bare W(110), inhibitor layer of benzaldehyde (bound by benzaldehyde → C7H5O* + ½ H2), 1.48 nm² cell by r²SCAN+rVV10 (remark: this method missed its lab check on layers' densities and losses) -> saturation coverage (until sites run out or further molecules gain over 2.0 eV less than the first) 2.0 molecules per nm²
m-hafnium oxide, point defect N_O, 4e Wyckoff site, 3 Hf + 1 O neighbours, mean distance 2.19 Å, chemical potentials set to the elemental phases by r²SCAN with HSE06 band edges (remark: not checked against measurements) -> formation energy with Fermi level in mid gap 4.81 eV, most stable charge with Fermi level in mid gap -1 e
bare amorphous InGaZnO4, surface Ga atom (bonded to 3 O, and to N of the adsorbate; 1.8 Å below the adsorbate-free surface's top heavy atom) beside reacted Ta(NMe2)5 (split into C8H24N4Ta (on Ga and O) and C2H6N (on Ga)), coverage 0.86 per nm² by r²SCAN ΔSCF on r²SCAN+rVV10 geometries (remark: its lab check passed, but had no case like this; one small patch, and a learned potential made the glass; its calibration, in a metal, may not carry over; other products may be lower) -> core-level Ga 2p3/2 binding energy (from the vacuum level of the adsorbate-free surface, calibrated to one measured line) 1122.72 eV
hydroxylated monoclinic ZrO2(-111), with 4.5 bridging OH per nm², C atom (bonded to H and 2 C; one of 3 alike) of intact adsorbed pyridine, coverage 0.75 per nm² by r²SCAN on r²SCAN+rVV10 geometries -> Bader charge of C (ground state) 0.06 e, Bader charge of C (with the core hole, counting its charge) -1.24 e, adsorbate's gain of Bader electrons with the core hole (which overstates the charge transfer) 0.11, range of the initial-state C 1s shifts over the like atoms (highest less lowest) 0.36 eV
reaction Ru(C2H5)Cp(CO)2* → Ru(CH3CH)Cp(CO)2* + H* on Ru(0001) precovered with 1.9 (Cp) per nm², simulation cell of 1.59 nm² in the surface plane by harmonic transition-state theory on optB88-vdW//rev-vdW-DF2 (remark: the same calculation in rev-vdW-DF2 missed its lab check on clean surfaces' barriers; may be too fast, as any rise to the separated fragments isn't counted) -> log10 of the forward rate constant in s⁻¹ (200 °C) 8.7, log10 of the forward rate constant in s⁻¹ (300 °C) 9.5, log10 of the forward rate constant in s⁻¹ (400 °C) 10.1, log10 of the reaction probability per collision from the gas (300 °C, if the layer doesn't block it) 0.0
CH3N(C)CH2C on the Al/Co-terminated (110) surface of CoAl by RPBE//rev-vdW-DF2 (remark: the same calculation in rev-vdW-DF2 missed its lab check) -> formation energy (against CH4(g), NH3(g) and H2(g)) 5.36 eV
clean Mo(110), ordered monolayer of the phosphonic acid C18H39O3P (R-PO(OH)2 → RPO3* + H2, R = octadecyl), 4.09 molecules/nm², 2 per cell by BEEF-vdW on rev-vdW-DF2 geometries (remark: not checked against measurements) -> reaction energy per molecule (from the uncoated surface and the gas, negative if favourable) -4.02 eV, work function of the uncoated surface 4.80 eV
gas-phase dissociation ZnMe(SMe)⁻ → ZnMe + SMe⁻ by ωB97M-V//ωB97X-D3(BJ) (remark: not checked against measurements; the ion is at best metastable) -> dissociation energy at 0 K 1.58 eV
clean Co(0001), ordered monolayer of the amine C8H19N (R-NH2 → RNH2*, R = octyl), 4.76 molecules/nm², 1 per cell by rev-vdW-DF2 (remark: this kind of calculation missed its lab check; such tilts were far too large) -> tilt of the tails from the surface normal 33 degrees
C11b molybdenum disilicide, point defect Ag_Mo by r²SCAN (remark: not checked against measurements) -> lowest principal value of the elastic dipole (positive if it expands the crystal) 5.1 eV, middle principal value of the elastic dipole (positive if it expands the crystal) 9.3 eV, highest principal value of the elastic dipole (positive if it expands the crystal) 9.3 eV
1H-WSe2 monolayer, free-standing, with two side-by-side Se vacancies in the upper Se plane and one In atom, as adsorbed, incident from above, supercell with 79 atoms in the sheet by HSE06+rVV10 on r²SCAN+rVV10 geometries -> highest filled level relative to the vacuum (on the atom's side) -4.97 eV, lowest empty level relative to the vacuum (on the atom's side) -4.04 eV
single gas-phase pair of neutral Na and K atoms, lowest state identified, negative values mean the potassium end is negative by scalar-relativistic r²SCAN -> dipole moment (1.5 Å apart) 2.52 D, dipole moment (1.6 Å apart) 2.49 D, dipole moment (1.8 Å apart) 2.43 D, dipole moment (2 Å apart) 2.41 D, dipole moment (2.2 Å apart) 2.45 D, dipole moment (2.4 Å apart) 2.53 D